{"formula": "breyite (calcium metasilicate)", "xc": "r2SCAN+rVV10", "incompressibility [GPa]": 87, "measured": "CaSiO3 (cubic perovskite, Pm-3m): bulk modulus 236 GPa (300 K, isothermal, third-order Birch-Murnaghan fit, P-V equation of state)"}
{"formula": "Cs2AlHF4", "sg": "P4/mmm", "xc": "DFT-r2SCAN", "incompressibility [GPa]": 26}
{"formula": "CuSbS3", "sg": "R-3", "xc": "r2SCAN+rVV10", "incompressibility [GPa]": 45}
{"formula": "Gd3Ga2", "sg": "P4/mbm", "xc": "DFT-r2SCAN", "incompressibility [GPa]": 60}
{"formula": "MgGeTeO6", "sg": "P42nm", "xc": "DFT-r2SCAN", "incompressibility [GPa]": 198}
{"formula": "Sc2ZrTe4", "sg": "C2/m", "xc": "DFT-r2SCAN", "incompressibility [GPa]": 52}
{"formula": "Ba2RuO5", "sg": "I4mm", "xc": "DFT-r2SCAN", "incompressibility [GPa]": 55}
{"formula": "MgGa2Te4", "sg": "I-4", "xc": "r2SCAN+rVV10", "incompressibility [GPa]": 32}
{"formula": "La2MgO4", "sg": "Cmce", "xc": "DFT-r2SCAN", "incompressibility [GPa]": 129}
{"formula": "MgMnZr2O6", "sg": "R3", "xc": "r2SCAN+U", "incompressibility [GPa]": 155}
{"formula": "AgCd2GaSe4", "sg": "Cm", "xc": "r2SCAN+rVV10", "incompressibility [GPa]": 51}
{"formula": "FeAlO3", "sg": "R-3", "xc": "r2SCAN+U", "incompressibility [GPa]": 233}
{"formula": "BiSc4Te3", "sg": "I4/mmm", "xc": "DFT-r2SCAN", "incompressibility [GPa]": 66}
{"formula": "C15 YIr2", "sg": "Fd-3m", "xc": "DFT-r2SCAN", "incompressibility [GPa]": 214}
{"formula": "Nb4Re", "sg": "R-3m", "xc": "DFT-r2SCAN", "incompressibility [GPa]": 213}
{"formula": "NaC6H3O5N2·H2O", "sg": "C2", "xc": "r2SCAN+rVV10", "incompressibility [GPa]": 25}